r²SCAN+rVV10+SOC predicts that 1T-niobium disulfide has a density of electronic states g(E) within roughly 0.2 eV on either side of the Fermi level of 0.610 states/eV per atom and an average vF of 4.448 10⁵ m/s.
optB88-vdW predicts that GaSbO₄ (gallium antimonate) (#12) has a calculated Eg (direct) of 1.393 eV.
r²SCAN gives GdAg₂In (#221) a total magnetic moment per atom of 1.91 μ_B/atom.
r²SCAN predicts that TiCrN (P4/nmm) has a V/N of 10.3 Å^3/atom.
vdW-DF predicts that Sr4AgCu3 (Pmm2) (+1% uniaxial strain along [100]) has a density of electronic states g(E) within roughly 0.2 eV on either side of the Fermi level of 0.545 states/eV per atom.
GGA-PBEsol gives Ca₃Al₃Sn₂SbO₁₄ (#150) a ΔEf of -2.47 eV/atom.
GGA-PBEsol predicts that Cu₂HgSnSe₂S₂ (#42) (+0.8% equibiaxial strain in (001)) has an E(ε) − E(0) of 0.522 meV atom⁻¹ and a mean in-plane normal stress in the tension-positive convention of 0.515 GPa.
HSE gives CdRuNi₂C (#123) ([100] axis strained uniaxially by +1.5%) a calculated Eg of 0.00 eV.
GGA-PBEsol gives La₃TeO₃ (#148) a V/N of 22.9 Å^3/atom.
r²SCAN predicts that LuCu₆O₈ (#225) has a V/N of 12.9 Å^3/atom.
mBEEF predicts that Sc₃CoAl (#194) (lattice parameters set to Sc₃CoIn values) has a calculated Eg of 0.00 eV.
rev-vdW-DF2 gives Si2Se3 (P-31m) (on the lattice of Si2Te3) a 589 nm reflectivity of 35.68 %, a RI at 589 nm of 3.632, an extinction coefficient at 589 nm of 1.064, a RI at 193 nm of 1.449 and an extinction coefficient at 193 nm of 2.039.
LDA gives MgMnCl₄ (#10) a V/N of 20.6 Å^3/atom.
GGA-PBEsol gives IrPtSi₂ (#26) a V/N of 14.5 Å^3/atom.
LDA predicts that pyrite-type GeN₂ ([111] axis strained uniaxially by -3%) has an effective mass of electrons of 0.47 mₑ.
rVV10 predicts that NbVB₂ (#38) has a calculated Eg of 0.00 eV.